Computed values

Compound & Space group & System & Functional & Remark & Result \\
\hline
α-cristobalite SiO2(101) with 4.9 single silanols per nm² & - & band of the In-O stretch of O bonded to Hf and In (one mode per cell) at the reacting site after the step Hf-O-H* + InMe3 → Hf-O-InMe2* + CH4 (earlier: HfCl4 binds at O-H and loses Cl as HCl, then H2O replaces the grafted group's Cl with OH, releasing HCl (three times)), 1.6 nm² cell & r²SCAN+rVV10 & not checked against measurements; the product may have lower forms; less sure, as it couples to atoms that were held & infrared intensity (per cell, field normal to the surface) 140 km/mol \\
the gas-phase ligand exchange RuHF4 + BH3 → RuH2F3 + BH2F & - & - & ωB97X-D3(BJ) & - & B-F distance (new bond in the second product) 1.32 Å; B-F Mayer bond order (new bond in the second product) 1.21; Hirshfeld charge on the B in the second product 0.26 e \\
a-InGaO (In:Ga = 3:1) & - & O atom (bonded to 2 In and 1 Ga; to 3 In and 1 Ga without the defect; 3.08 Å from the defect) at an O vacancy with one H 2.3 Å away (charge -1; as H on metal; the missing O was bonded to 4 In; the metals nearest to the vacant site are Ga at 1.6 Å, In at 2.2 Å, In at 2.3 Å, In at 2.6 Å and In at 3.7 Å) & LAK on r²SCAN geometries & such values missed their lab check; a learned potential made the glass; it may ionize in a larger cell; metals trap two of the electrons, and in HSE06 such forms are almost never as stable as charge +1 & quadrupole coupling C_Q of ¹⁷O 3.25 MHz \\
gaseous Ge(SiH3)4 & - & name: tetrakis(silyl)germane & binary-encounter-Bethe (BEB) theory on G0W0 levels//ωB97X-D3(BJ) & not checked against measurements & total electron-impact ionization cross section at 10 eV 0.0695 Å²; total electron-impact ionization cross section at 12 eV 1.32 Å²; total electron-impact ionization cross section at 15 eV 4.97 Å²; total electron-impact ionization cross section at 20 eV 11.2 Å²; total electron-impact ionization cross section at 30 eV 18.9 Å²; total electron-impact ionization cross section at 50 eV 23.0 Å² \\
reaction dmap* → CH3N(CH3)CH2C(CH3)O* + H* on Al-terminated Ni2Al3(10-11) & - & dmap: 1-dimethylamino-2-propoxide & RPBE//rev-vdW-DF2 & the barrier may be too low, as DFT didn't follow the whole path & activation barrier from the adsorbed reactant 1.60 eV \\
Ni(cyclo[CCHCHCHCH]) adsorbed on Si-terminated NiSi2(111) precovered with 15.6 Ni per nm² & - & 1.15 nm² cell & rev-vdW-DF2 & this method missed its lab check on clean surfaces & formation energy (against Ni(s), CH4(g) and H2(g)) 5.45 eV \\
(-111) surface of monoclinic HfO$_2$, originally clean, then dosed with 3.1 HF per nm² & - & recoil ejection of HfF from the surface, HfF launched as a whole along the outward normal, its Hf having 5 bonds to surface O and lying 2.23 Å below the outermost atom, 1.31 nm² surface cell, T = 0 K & r²SCAN molecular dynamics & not checked against measurements; it probably comes clear as an ion, and the cost of making it neutral is counted & outward kinetic energy left to the HfFO2 once it has escaped (estimated after a recoil of 25.49 eV) 0.28 eV \\
solid Pb(C14H24P)2 (C14H24P has SMILES Cc1c(C(C)(C)C)[p-]c(C(C)(C)C)c1C) & - & molecular crystal, space group P21/c, 4 formula units per primitive cell & r²SCAN-D4//rev-vdW-DF2 & the same calculation in rev-vdW-DF2 missed its lab check on differences between like compounds & static sublimation energy (no vibrations) 135.1 kJ/mol; sublimation enthalpy at 298 K (estimated as the static energy minus 2RT) 130.2 kJ/mol; D4 dispersion part of the static sublimation energy 103.8 kJ/mol \\
wurtzite AlN & P63mc & Ca on Al's site next to a vacancy of N, in its lowest form at each charge & DD-r²SCAN & not checked against measurements & lowest principal value of the elastic dipole (positive if it expands the crystal) (charge +1, Fermi level at the valence band top) 13.0 eV; middle principal value of the elastic dipole (positive if it expands the crystal) (charge +1, Fermi level at the valence band top) 15.3 eV; highest principal value of the elastic dipole (positive if it expands the crystal) (charge +1, Fermi level at the valence band top) 17.2 eV \\
Cu (fcc) sigma-3 (112)[1-10] symmetric tilt grain boundary containing Au & - & one segregated atom for every 0.63 nm² of boundary & r2SCAN & not checked against measurements & free-surface segregation energy from a substitutional site in bulk Cu (negative if bound) (solute left where the cleavage finds it) -0.54 eV \\
the reaction Ta(CH3)3Cl2* → Ta(CH3)2Cl2* + CH3* on Al-terminated Al3Ta(110) precovered with 5.0 C2H5 per nm² & - & 1.4 nm² cell & harmonic transition-state theory on optB88-vdW//rev-vdW-DF2 & the same calculation in rev-vdW-DF2 missed its lab check on clean surfaces' barriers; the barrier may be too high, as the path starts above the reactants' lowest state; a lower path may have been missed; may be too fast, as any rise to the separated fragments isn't counted; DFT didn't follow the whole path & log10 of the forward rate constant in s⁻¹ (200 °C) -4.3; log10 of the forward rate constant in s⁻¹ (300 °C) -1.5; log10 of the forward rate constant in s⁻¹ (400 °C) 0.5; log10 of the reaction probability per collision from the gas (300 °C, if the layer doesn't block it) -13.8 \\
a-InGaZnO (In:Ga:Zn = 1:1:2) & - & Ga atom (bonded to 4 O at 1.81 to 1.86 Å), undefected host, quenched structure no. 7 & r2SCAN & such values missed their lab check; a learned potential made the glass & quadrupole coupling C_Q of ⁷¹Ga 9.7 MHz; field-gradient asymmetry η 0.88 \\
cubic yttrium sesquioxide & - & H$_{i}$–Ca$_{Y}$, charge -1, spin 1/2, on the Y site with 6 O at a mean 2.28 Å, about C1 symmetry, nucleus: O with 1 H at 2.09 Å, 3 Y at 2.24 to 2.32 Å and 1 Ca at 2.38 Å, 2.09 Å from the atom with the most spin & HSE06 & this charge is never the stable one & isotropic ¹⁷O hyperfine coupling a -48.5 MHz; axial ¹⁷O hyperfine coupling b (A∥ = a + 2b) -33.2 MHz; quadrupole coupling eQVzz/h of ¹⁷O -3.19 MHz; field-gradient asymmetry η 0.19; net spin on the atom (in its Voronoi cell) 0.203 electrons; net s spin on the atom (in its PAW sphere) 0.007 electrons \\
zinc blende gallium monoarsenide & F-43m, #216 & Ag$_{i}$ defect, charge +1, atom: Ag with 4 Ga at 2.62 Å and 6 As at 2.88 Å, part of the defect & HSE06 ΔSCF on r²SCAN geometries & such values missed their lab check, which had only other elements; one k-point can split like atoms by about 0.3 eV & core-level Ag 3d binding-energy shift (relative to Ag on Ga's site at charge -2) 2.29 eV \\
hydroxylated α-Al$_2$O$_3$(0001) (15.3 bridging OH/nm²) & - & Sb atom (in C4H10O2Sb; bonded to 2 O, and to O of the surface) of the adsorbed product of the step O-H* + Sb(OEt)3 → O-Sb(OEt)2* + EtOH, at a coverage of 0.73/nm² & r²SCAN ΔSCF on r²SCAN+rVV10 geometries & not checked against measurements; the product may have lower forms & initial-state part of the Sb 3d5/2 shift (relative to Sb bonded to 3 O in gaseous Sb(OEt)3) -0.70 eV \\
Si3≡Si• center with its central Si replaced by B near the interface between Al$_2$O$_3$ and Si(001) & - & top interface Al$_2$O$_3$/Si(001), no. 1, 0.9 Å on the Si side & TASK & one site in one model; one charge is only metastable; the same calculation in HSE06 missed its lab check & transition level above valence band of Si (-1/-2) 1.37 eV \\
clean Ru(0001) surface & - & C atom (in C6H18HfN3; bonded to 3 H and N; C-N 1.45 Å; one of 5 alike) of the adsorbed product of the step Hf(NMe2)4 → Hf(NMe2)3* + NMe2*, at a coverage of 0.99/nm² & r²SCAN ΔSCF on r²SCAN+rVV10 geometries & not checked against measurements; the product may have lower forms & initial-state part of the C 1s shift (relative to C bonded to 3 H and N in gaseous Hf(NMe2)4, a mean over 8 such atoms, after adding the adsorbate-free surface's work function) 2.02 eV \\
RuSi (ruthenium monosilicide) & Pm-3m, #221 & [111] tensile test at a constant confining pressure of 8 GPa, other stresses relaxed, stress and strain measured from the hydrostatically compressed state & RPBE & - & true tensile stress (at 1% tensile strain) 2.11 GPa; true tensile stress (at 2.5% tensile strain) 5.32 GPa; true tensile stress (at 5% tensile strain) 10.0 GPa; true tensile stress (at 7.5% tensile strain) 13.9 GPa \\
Pca2_1 Hf$_{0.5}$Zr$_{0.5}$O$_2$(111) ferroelectric capacitor with Rh(111) electrodes under short-circuit boundary conditions & - & 6 cation planes thick, ordered alloy, fcc Rh strained to fit the film, abrupt single-domain model, polarization counted from cubic fluorite, polarized from bottom to top, with one O vacancy just under cation plane 3 from the bottom (by its place in the cubic fluorite), on a site that is threefold in the bulk, one per 45 Å², neutral cell, planes counted from the interface that the polarization points away from & r²SCAN+rVV10 & not checked against measurements; the defect may be spread over several sites & mean cation Bader charge in cation plane 1 2.53 e; mean cation Bader charge in cation plane 2 2.67 e; mean cation Bader charge in cation plane 3 2.66 e; mean cation Bader charge in cation plane 4 2.67 e; mean cation Bader charge in cation plane 5 2.67 e; mean cation Bader charge in cation plane 6 2.53 e \\
bare (110) surface of NiAl & - & ordered monolayer of the alkyne C6H10 (R-C≡CH → RCC* + ½ H2, R = butyl), surface density 4.33 molecules per nm², 1 in each cell & BEEF-vdW on rev-vdW-DF2 geometries & this kind of calculation missed its lab check; such changes were mostly too negative & change in work function on coating -1.29 eV \\
HfSiO4 & I41/amd & Si on Hf's site next to Y on Hf's site, charge -2, spin 1/2, about C1 symmetry, nucleus: Si with 3 O at 1.70 to 1.75 Å, part of the defect and with the most spin & HSE06 & the isotropic part lacks core polarization & isotropic ²⁹Si hyperfine coupling a -2459 MHz; axial ²⁹Si hyperfine coupling b (A∥ = a + 2b) -53.2 MHz \\
wurtzite GaN co-doped with Zn (37.5% of cation sites) and W (12.5% of cation sites) & - & fully relaxed, single Ga$_{24}$Zn$_{18}$W$_6$N$_{48}$ SQS & HSE06 & not checked against measurements & static permittivity perpendicular to c (at fixed strain) 12.56; static permittivity along c (at fixed strain) 16.36 \\
anatase TiO2 & I41/amd & Cr on Ti's site, net spin 1 μB at charge +1 and 2 μB at charge 0 & r2SCAN & from an extrapolated curve; such barriers missed their lab check, and real ones can be far lower & classical capture barrier from the configuration-coordinate curves (electron capture at charge +1) 0.09 eV \\
Ge(110) whose top-layer Ge atoms each carry one F & - & etch step (*Ge)(*GeF)2GeF + NH3(g) → (*Ge)(*GeF)2Ge(NH2) + HF(g) (NH3 replacing F), surface unit cell of 1.36 nm² & transition-state theory on ωB97M-V//r²SCAN+rVV10 & r2SCAN+rVV10 missed its lab check on barriers; the products lie above the transition state & log10 of the rate of crossing the barrier in s⁻¹ (from the gas at 1 Torr, per free site, 250 °C) 3.9; log10 of the rate of crossing the barrier in s⁻¹ (from the gas at 1 Torr, per free site, 600 °C) 3.0; log10 of the rate constant of crossing the barrier in s⁻¹ (from the adsorbed state, 25 °C) 2.4; log10 of the rate constant of crossing the barrier in s⁻¹ (from the adsorbed state, 250 °C) 6.4; log10 of the rate constant of crossing the barrier in s⁻¹ (from the adsorbed state, 600 °C) 8.6 \\
B1 magnesium monoxide & - & Ga$_{Mg}$–Ga$_{Mg}$, charge +1, spin 1/2, about C2v symmetry, nucleus: Ga with 6 O at 2.03 to 2.04 Å, part of the defect, 3.07 Å from the atom with the most spin & DD-PBE0 on HSE06 geometries & this charge is never the stable one & quadrupole coupling eQVzz/h of ⁶⁹Ga 2.61 MHz; net spin on the atom (in its Voronoi cell) 0.004 electrons \\
gaseous AuCl(N2) & - & name: chloro(dinitrogen)gold & binary-encounter-Bethe (BEB) theory on G0W0 levels//ωB97X-D3(BJ) & not checked against measurements & total electron-impact ionization cross section at 12 eV 0.589 Å²; total electron-impact ionization cross section at 15 eV 2.25 Å²; total electron-impact ionization cross section at 20 eV 4.90 Å²; total electron-impact ionization cross section at 30 eV 8.76 Å²; total electron-impact ionization cross section at 50 eV 12.0 Å²; total electron-impact ionization cross section at 70 eV 12.7 Å² \\
hexagonal La2O3 & P-3m1 & Fe on La's site, charge +1, spin 3, about Cs symmetry, nucleus: O with 5 La at 2.68 to 2.80 Å and 4 O at 2.97 to 3.02 Å, 3.31 Å from the atom with the most spin & HSE06 & - & net p spin on the atom (in its PAW sphere) 0.689 electrons \\
the gas-phase reaction CoCp2 + SiCl(OSiH3)3 → CoCpCl + Si(OSiH3)3(cyclo[CHCHCHCHCH]) & - & second reactant: a molecular model of a chloride; surface modeled: silica & PW6B95-D3(BJ)//ωB97X-D3(BJ) & not checked against measurements & reaction enthalpy at 298 K 73.1 kJ/mol \\
adsorbed C$_2$H$_5$ on Mo(110) with preadsorbed CO at 10.7 per nm² & - & 1.12 nm² surface supercell & rev-vdW-DF2 & this method missed its lab check on clean surfaces & formation energy (against CH4(g) and H2(g)) 1.42 eV; change in adsorption energy from the clean surface (positive if weaker) 1.02 eV \\
La/Al co-doped BaTiO$_3$ perovskite (3 La replacing Ba and 3 Al replacing Ti per 8 f.u.) & - & one fully relaxed SQS supercell, Cm symmetry, a$_{pc}$ ≤ b$_{pc}$ ≤ c$_{pc}$ & PBEsol on r²SCAN+rVV10 geometries & this method missed its lab check & optical permittivity along a 5.72; optical permittivity along b 5.80; optical permittivity along c 5.80 \\
rhombohedral perovskite lanthanum aluminium oxide & - & N$_{O}$ defect, charge +3, C1 symmetry, local vibrational mode: the 2nd highest of 3 found about its light atoms & RPBE at r²SCAN's lattice & its lab check passed, but had no case like this & harmonic wavenumber 874 cm-1 \\
Ge-Ge bond oxidation of Ge(GeH$_3$)$_2$(OH)-GeH$_3$ (germanium cluster model) by H$_2$O$_2$ with NH$_3$ in aqueous solution & - & 3 additional explicit water molecules, 1 M preassociated etchant, stepwise oxidation & ωB97M-V/C-PCM//B3LYP-D4 & this method missed its lab check; ωB97M-V's barriers for Ge and SiGe are far above those from measured etch rates & Gibbs energy barrier at 25 °C (largest rise from the reactants or any minimum reached first) 110.6 kJ/mol; log10 of the Eyring rate per bond in s⁻¹ (25 °C, 1 mol/L of preassociated etchant) -6.6 \\